Simulation summary

## VGe2 (P6222)
r²SCAN results
compression modulus: 147 GPa

## PbHgSn$_2$SeS$_3$ (Cm, No. 8)
DFT-LDA results
remark: doubtful: it includes the strain energy of another functional's geometry
enthalpy of formation: -0.43 eV/atom

## Ti$_2$MoGe$_6$ (C222, No. 21), biaxially strained by -0.5% in the (001) plane
GGA-PBEsol results
V/N: 15.1 Å^3/atom

## HgPbZn$_2$S$_3$Se (Cm, No. 8)
GGA-PBEsol results
electron effective mass: 0.26 m_0

## tetragonal WO$_3$ (P4/ncc, No. 130), +1.5% [001] uniaxial strain, lateral dimensions fixed
HSE results
calculated lowest direct band-gap energy E$_{dir}$: 2.160 eV
median energy of optical transitions: 5.962 eV
experimental value: unstrained WO3 (P21/c): smallest direct gap 3.5 eV (direct optical gap, photoelectrochemical)

## Pd$_8$Zn$_2$Sb (C2/m, No. 12)
PET-OMat-S (machine-learned potential) results
remark: without LO-TO splitting
top zone-centre optical mode: 209 1/cm

## Cu2CaGeTe4 (I-4)
r²SCAN results
ρ: 5.060 g/cm3
nearest-neighbor distance averaged over all atoms: 2.660 Å
lattice parameter a: 6.226 Å
cell length c: 12.70 Å
mean bond length between the Ca site and its 4 nearest neighbours: 3.005 Å

## Mn$_3$CoFe$_6$Ni$_6$ (I4mm, No. 107)
MACE-MPA-0 (machine-learned potential) results
V/N: 11.6 Å^3/atom

## InBiSe$_2$ (C2/c, No. 15)
GGA-PBEsol results
enthalpy of formation: -0.31 eV/atom

## Ca$_2$GeO$_4$ (Ama2, No. 40), with the lattice vectors of Sr$_2$GeO$_4$
HSE results
calculated E$_{gap}$: 4.59 eV

## RhAsS (Pmn2$_1$, No. 31)
PBEsol+DMFT results
calculated E$_{gap}$: 0.37 eV
experimental value: RhAsS (phase not stated): band gap 1.2 eV

## XeCl$_2$ (I4/mmm, No. 139)
r²SCAN+D3(BJ) results
remark: doubtful: two programs disagree under rVV10
calculated E$_{gap}$: 3.10 eV

## BaLaMn$_2$S$_5$ (P4/mmm, No. 123), 2 GPa
HSE results
largest on-site spin moment: 4.130 μB

## chalcopyrite CuGaS$_2$, -2% axial strain in the [110] direction
GLLB-SC results
directional harmonic mean hole mass ⟨1/m$_h$*⟩⁻¹: 0.549 m_0
experimental value: unstrained CuGaS2 (chalcopyrite, I-42d): hole mass 0.69 m_e

## WCo$_4$Al$_5$ (P4/mmm, No. 123)
GGA-PBEsol results
transverse acoustic velocity v$_T$ in polycrystalline form: 3.103 km/s
Debye temperature Θ$_D$ from the average sound velocity: 452.3 K

## Mo7Ni3 (C2/m)
GGA-PBEsol results
calculated E$_{gap}$: 0.00 eV